free pair of neutral aluminum and platinum atoms, vs. Ecm, classical scattering on the repulsive part of V(r), lowest state found; scalar-relativistic ωB97M-V (remark: not checked against measurements); momentum transfer cross-section σmt at a collision energy of 100 eV: 3.88 Å²; momentum transfer cross-section σmt at a collision energy of 300 eV: 2.42 Å²; momentum transfer cross-section σmt at a collision energy of 1000 eV: 1.26 Å²; momentum transfer cross-section σmt at a collision energy of 3000 eV: 0.637 Å²
free pair of neutral boron and platinum atoms, vs. Ecm, classical scattering on the repulsive part of V(r), lowest state found; scalar-relativistic Hartree-Fock (remark: not checked against measurements); momentum transfer cross-section σmt at a collision energy of 100 eV: 2.54 Å²; momentum transfer cross-section σmt at a collision energy of 300 eV: 1.53 Å²; momentum transfer cross-section σmt at a collision energy of 1000 eV: 0.743 Å²; momentum transfer cross-section σmt at a collision energy of 3000 eV: 0.339 Å²
free pair of neutral sodium and arsenic atoms, vs. Ecm, classical scattering on the repulsive part of V(r), lowest state found; scalar-relativistic ωB97M-V (remark: not checked against measurements); momentum transfer cross-section σmt at a collision energy of 100 eV: 2.91 Å²; momentum transfer cross-section σmt at a collision energy of 300 eV: 1.72 Å²; momentum transfer cross-section σmt at a collision energy of 1000 eV: 0.838 Å²; momentum transfer cross-section σmt at a collision energy of 3000 eV: 0.381 Å²
free pair of neutral magnesium and lutetium atoms, vs. Ecm, classical scattering on the repulsive part of V(r), lowest state found; scalar-relativistic PBE0 (remark: not checked against measurements); momentum transfer cross-section σmt at a collision energy of 100 eV: 3.83 Å²; momentum transfer cross-section σmt at a collision energy of 300 eV: 2.19 Å²; momentum transfer cross-section σmt at a collision energy of 1000 eV: 1.12 Å²; momentum transfer cross-section σmt at a collision energy of 3000 eV: 0.561 Å²